ordered Mg$_{0.125}$Zn$_{0.875}$Se (F$\bar{4}$3m), substitutional Sb on the Mg site, an ordered alloy, with the pure elements as reservoirs by r2SCAN with HSE06 band edges (remark: not checked against measurements) -> defect formation energy at mid-gap 3.96 eV, q minimizing the formation energy E$_{f}$(q) at E$_{F}$ = E$_{g}$/2 above the VBM 1 e
rutile germanium oxide, substitutional Si on the Ge site paired with substitutional Ga on the Ge site, in its lowest form at each charge by DD-r2SCAN (remark: the supercell may bias an open shell's anisotropy; not checked against measurements) -> formation energy shift per percent of tensile biaxial (001) strain, q = +1, at E$_{F}$ = E$_{V}$ -33 meV/%, formation energy change per unit tensile strain under [100] uniaxial stress, q = +1, E$_{F}$ at the valence band maximum -9 meV/%
sinoite (disilicon dinitride oxide), substitutional P on the Si site paired with substitutional P on the Si site, charge -1, spin 1/2, about C1 symmetry, nucleus: P with 1 O at 1.62 Å and 1 N at 1.73 Å, part of the defect and with the most spin by hybrid DFT (HSE06) (remark: this charge is never the stable one) -> N↑ − N↓ in the atom's Voronoi cell 0.684 electrons, s-orbital spin population in the atom's PAW sphere 0.018 electrons, PAW-sphere p spin population of the atom 0.389 electrons, d-projected spin magnetization within the atom's PAW sphere 0.011 electrons
β-trisilicon tetranitride (P6$_{3}$/m), H interstitial defect paired with substitutional O on the N site, on the N site with 3 Si neighbours at a mean 1.73 Å, net spin 0 μB at charge +2 and 1 μB at charge +1 by hybrid DFT (HSE06) (remark: one charge is never the lowest (negative U); the pair isn't bound at some charges) -> mass-weighted lattice relaxation ΔQ between the +2 and +1 charge states 3.17 amu^½ Å, maximum atomic displacement between charge states +2 and +1 0.51 Å
gaseous SiFCl3, name: trichlorofluorosilane by G0W0@ωB97X-D3(BJ)//ωB97X-D3(BJ) (remark: not checked against measurements) -> negative of the energy of occupied level 9 relative to vacuum, counted from the highest, degenerate levels grouped 26.1 eV, negative of the energy of occupied level 10 relative to vacuum, counted from the highest, degenerate levels grouped 27.0 eV, negative of the energy of occupied level 11 relative to vacuum, counted from the highest, degenerate levels grouped 38.3 eV
2H-molybdenum(IV) selenide (P6$_{3}$/mmc), Mn interstitial defect by r2SCAN+rVV10 with HSE06 band edges (remark: a lower state may be missing; less sure for a partly filled d or f shell) -> trap level E$_{t}$ − E$_{v}$ (+1/+2) 0.94 eV, trap depth E$_{c}$ − E$_{t}$ (+1/+2) 0.45 eV
alpha-quartz SiO2 (P3221), As on Si's site next to Ga on Si's site, charge +1, spin 1/2, about C1 symmetry, nucleus: Si with 4 O at 1.59 to 1.70 Å, 1.7 Å from the atom with the most spin by r2SCAN on HSE06 geometries (remark: HSE06, which gave the structure, may spread the hole too far; the isotropic part lacks core polarization) -> isotropic hyperfine constant a(²⁹Si) 29.8 MHz, anisotropic ²⁹Si hyperfine constant b (A∥ = a + 2b) -0.41 MHz
parallel bilayer of Sb2Te3 in AbCaB CaBcA stacking, sites lettered from the bottom, anions in capitals by rev-vdW-DF2 (remark: not checked against measurements) -> interlayer shear mode frequency in the rigid-layer approximation 17.1 1/cm, interlayer breathing mode frequency in the rigid-layer approximation 21.3 1/cm
amorphous oxide of In and Zn in the atomic ratio 2:1, Zn atom (bonded to 4 O; 3.85 Å from the defect) at interstitial H (charge -1; as a hydroxyl; nearest metals Zn at 2.5 Å, In at 2.5 Å, Zn at 2.5 Å, In at 2.9 Å and Zn at 3.1 Å) by DFT (r2SCAN) (remark: such values missed their lab check; a learned potential made the glass; it may ionize in a larger cell; metals trap two of the electrons, and in HSE06 such forms are almost never as stable as charge +1) -> QCC C_Q for Zn-67 34.9 MHz, η (EFG) 0.34
diffusion of the pair of substitutional W and a vacancy on Si sites along the (211) twin boundary in C11b MoSi2 by RPBE (remark: not checked against measurements; may be too low, as the bulk's cell is small) -> defect segregation energy with respect to bulk MoSi$_{2}$ (negative = bound) -2.36 eV
H_i in a-In-Sn-Zn-O (In:Sn:Zn = 4:1:1), 150-atom sample no. 2 by r2SCAN + transition-state theory (remark: a learned potential made the glass; the activation energy is too high, to judge by measurements on In-Ga-Zn oxides) -> Arrhenius activation energy of the defect diffusivity (q = +1, 100–400 °C) 1.00 eV, log10 of the diffusion pre-exponential factor D$_{0}$ in cm²/s, charge state +1, 100 to 400 °C -2.1
N vacancy decorated with 2 H atoms in the interfacial region of SiO$_{2}$ on the polar faces of GaN, 1.3 Å into the GaN from interface 1, the Ga face, (0001), of GaN against SiO2 by TASK (remark: one site in one model; a metastable level in HSE06; the same calculation in HSE06 missed its lab check) -> energy of the 0/-1 transition level relative to the valence-band edge of GaN 1.86 eV
c-boron nitride, substitutional Be on the B site paired with substitutional Be on the B site, charge -1, spin 1/2, about C2v symmetry, nucleus: B with 4 N at 1.53 to 1.57 Å, 2.95 Å from the atom with the most spin, mean of 4 alike by PBEsol on HSE06 geometries -> a$_{iso}$(¹¹B) -3.73 MHz, dipolar hyperfine coupling T of ¹¹B (A∥ = a$_{iso}$ + 2T) 0.46 MHz, ¹¹B quadrupolar coupling constant C$_{Q}$ -0.45 MHz, N↑ − N↓ in the atom's Voronoi cell -0.001 electrons
bare RuO2(110), reaction InMe3 → InMe2* + Me* (dissociative adsorption), 1.18 nm² cell by r2SCAN+rVV10 (remark: this method missed its lab check on barriers; no saddle was found; r2SCAN+rVV10's magnetism here may be an artefact) -> activation barrier relative to the start of the reaction pathway 0.00 eV
HfO$_{2}$($\bar{1}$11) in its monoclinic phase, terminated by 2.3 terminal and 2.3 bridging OH per square nanometre, with HCl then added at 0.8 per square nanometre, recoil ejection of H2O from the surface, kick along the outward normal to the group H2O as a whole, which has 1 O-Hf bond to the surface and whose O lies 0.59 Å below the highest atom, 1.31 nm² cell at 0 K, one trajectory after a recoil of 1.709 eV by r2SCAN molecular dynamics (remark: may be off, as the trajectory didn't conserve energy well) -> magnetic moment enclosed by the atom-centred spheres of the H$_{2}$O at a simulation time of 13.3 fs 0.00 μ_B, magnetic moment enclosed by the atom-centred spheres of the H$_{2}$O at a simulation time of 28.3 fs 0.00 μ_B, magnetic moment enclosed by the atom-centred spheres of the H$_{2}$O at a simulation time of 47.8 fs 0.00 μ_B, magnetic moment enclosed by the atom-centred spheres of the H$_{2}$O at a simulation time of 70.3 fs 0.00 μ_B, magnetic moment enclosed by the atom-centred spheres of the H$_{2}$O at a simulation time of 97.3 fs 0.00 μ_B
reaction HI* → H* + I* on Rh(111) precovered with 1.9 acac per nm², 1.57 nm² cell, acac: acetylacetonate by optB88-vdW//rev-vdW-DF2 (remark: not checked against measurements) -> ΔE$_{r}$ (each adsorbed species calculated separately) -1.91 eV
gas-phase dissociation Ti(NCO)(NMe2)3⁺ → Ti(NCO)(NMe2)2 + NMe2⁺ (rearranged) by ωB97M-V//ωB97X-D3(BJ) (remark: not checked against measurements) -> D(0 K) 1.62 eV
the first transition state in the aqueous cleavage of the Si-As bond of SiH2(OH)-AsH2 (a cluster model of arsenic-doped silicon) by NH2O⁻, 3 further explicit waters, etchant at 1 mol/L, associative path; at this point: Si-O forms by B3LYP-D4/C-PCM -> interatomic distance r(Si-As) for the bond to the departing group 2.383 Å, imaginary-mode frequency ν$_{i}$ (magnitude) 100 1/cm, interatomic distance r(Si-O) for the developing bond 2.429 Å, angle θ between the incipient bond and the bond to the leaving group (LG) 78 deg
bare InP(110), C atom (bonded to 3 H and N; one of 4 alike) of intact adsorbed SiMe2(NMe2)2, coverage 0.68 per nm² by HSE06 ΔSCF on r2SCAN+rVV10 geometries (remark: not checked against measurements) -> C 1s binding energy shift relative to C bonded to 3 H and one N in gas-phase SiMe2(NMe2)2 -0.17 eV
V_O near the orthorhombic HfO$_{2}$(100)/amorphous SiO$_{2}$ interface, 4.5 Å into the orthorhombic HfO2 from interface 1, at a site bonded to 3 Hf by HISS (remark: one site in one model; a metastable level in HSE06; the same calculation in HSE06 missed its lab check) -> ε(0/-1) above the valence band of orthorhombic-phase HfO$_{2}$ 6.27 eV, ε(-1/-2) above the valence band of orthorhombic-phase HfO$_{2}$ 5.96 eV
amorphous In-Ga-Zn oxide (In:Ga:Zn = 2:3:1), O atom (bonded to 2 Ga and 1 Zn; 3.09 Å from the defect) at an O vacancy (charge +2; the missing O was bonded to 3 In; nearest metals In at 2.2 Å, In at 2.4 Å, In at 2.7 Å, Ga at 2.8 Å and Zn at 3.3 Å) by LAK on r2SCAN geometries (remark: such values missed their lab check; a learned potential made the glass) -> oxygen-17 quadrupolar coupling C_Q 5.79 MHz
elemental silicon (Si), substitutional Se dopant paired with a substitutional In dopant, in its lowest form at each charge by hybrid DFT (HSE06) -> P$_{min}$ (q = 0), lowest principal value of the elastic dipole tensor P$_{ij}$ (P > 0 for expansion) 5.7 eV, second-largest principal component of the elastic dipole tensor for charge state 0 (positive if the defect expands the lattice) 11.1 eV, largest principal value of the elastic dipole tensor in charge state 0 (positive for lattice expansion) 11.1 eV
α-aluminium oxide (R$\bar{3}$c), substitutional Ru on the Al site, charge +2, spin 3/2, about C3 symmetry, nucleus: Al with 6 O at 1.82 to 2.05 Å, 3.6 Å from the atom with the most spin, mean of 3 alike by hybrid DFT (HSE06) (remark: the isotropic part lacks core polarization) -> smallest-magnitude principal value of the ²⁷Al hyperfine tensor 0.35 MHz, intermediate-magnitude principal value of the ²⁷Al hyperfine tensor 0.43 MHz, largest-magnitude principal component of A(²⁷Al) 2.35 MHz
the reactant complex of the gas-phase protolysis WO(OH)2F2 + H2O → WO(OH)3F + HF, singlet by r2SCAN-D4//ωB97X-D3(BJ) (remark: not checked against measurements) -> H$_{rel}$ (298 K, separated reactants as zero) -61.7 kJ/mol